Computed values

Within r2SCAN+U, the (110) surface of Ba2NiWO6 (Fm-3m) is found to have a surface formation energy of 1.08 J/m^2.